First-principles data

| Formula | Case | Theory | Remark | Result |
|---|---|---|---|---|
| one He atom on free-standing monolayer h-BN with a ten-atom hole (two fused rings) whose 8 rim atoms each carry one H | the relaxed defect's two sides differ, and one is called the upper | HSE06-D3(BJ) on r²SCAN+rVV10 geometries | r2SCAN+rVV10 missed its lab check on the few such cases measured | adsorption energy (in its physisorption well on the upper side, negative if bound) -0.011 eV |
| AlMe3 adsorbed on fluorinated β-Ga2O3(010), with 2.9 terminal F and 8.7 bridging F per nm² | 0.73 intact molecules per nm² | rev-vdW-DF2//r²SCAN+rVV10 | not checked against measurements; partly dissociated, with a bond stretched by over 18%; the surface is metastable, as it has a lower form; at best metastable, as a reacted form is lower in r2SCAN+rVV10 | adsorption energy with respect to half a free trimethylaluminum dimer -1.43 eV |
| AlCl3 adsorbed on fluorinated α-Al2O3(0001), with 15.3 bridging F per nm² | coverage 0.73 per nm², intact | rev-vdW-DF2//r²SCAN+rVV10 | not checked against measurements | E(adsorbate/surface) − E(surface) − ½E(Al2Cl6) 0.32 eV |
| AlMe3 adsorbed on bare Si(111), with adatoms and rest atoms (2×2) | 0.65 intact molecules per nm² | rev-vdW-DF2//r²SCAN+rVV10 | the same calculation in r2SCAN+rVV10 missed its lab check; at best metastable, as a reacted form is lower in r2SCAN+rVV10 | adsorption energy with respect to half a free trimethylaluminum dimer -0.62 eV |
| GaN(10-10) clean surface | reaction AlCH3(g) → AlCH3* (adsorption of a growth species), 1.32 nm² slab cell | RPBE//r²SCAN+rVV10 | not checked against measurements | adsorption energy Ead (more negative means stronger binding) -2.64 eV |
| S adatom on the mixed Co/Si-terminated CoSi(100) surface | most favorable site, 1.3 S atoms nm⁻² | rev-vdW-DF2 | this method missed its lab check on pure metals; the clean slab may be magnetic | adsorption energy of S relative to H2S(g) − H2(g) (negative = exothermic) -1.47 eV |
| one Ne atom on free-standing pristine monolayer 1T-HfS2 | - | RPBE-D3(0) on r²SCAN+rVV10 geometries | r2SCAN+rVV10 missed its lab check on the few such cases measured | adsorption energy E_ads in the physisorbed state (negative when bound) -0.038 eV |
| atomic nitrogen adsorbed on the silicon-terminated (10-12) surface of TaSi2 | most favorable site, 1.0 N atoms nm⁻² | BEEF-vdW on rescaled rev-vdW-DF2 geometries | the same calculation in rev-vdW-DF2 missed its lab check on pure metals | energy change on dissociating gaseous NH3 into one N adatom and 3/2 H2(g) (negative if energy is released) -0.39 eV |
| one Ar atom on free-standing graphene with a divacancy whose 4 rim atoms are replaced by O | - | RPBE-D3(0) on r²SCAN+rVV10 geometries | r2SCAN+rVV10 missed its lab check on the few such cases measured | adsorption energy E_ads in the physisorbed state (negative when bound) -0.088 eV |
| atomic oxygen adsorbed on the aluminum-terminated (100) surface of RuAl | most favorable site, 1.4 O atoms nm⁻² | rev-vdW-DF2 | this method missed its lab check on pure metals | adsorption energy of O relative to H2O(g) − H2(g) (negative = exothermic) -1.24 eV |
| AlCl3 adsorbed on non-crystalline SiO2 after drying, with strained, exposed Si atoms and 1.4 free OH per square nanometre | 0.69 intact molecules per nm² | ωB97M-V//r²SCAN+rVV10 | the same calculation in r2SCAN+rVV10 missed its lab check; one small patch, and a learned potential made the glass; the surface is metastable, as it has a lower form; at best metastable, as a reacted form is lower in r2SCAN+rVV10 | E(adsorbate/surface) − E(surface) − ½E(Al2Cl6) -0.93 eV |
| one Kr atom on free-standing graphene with a six-atom hole (one ring) whose 6 rim atoms each carry one H | - | HSE06-D3(BJ) on r²SCAN+rVV10 geometries | r2SCAN+rVV10 missed its lab check on the few such cases measured | adsorption energy E_ads in the physisorbed state (negative when bound) -0.168 eV |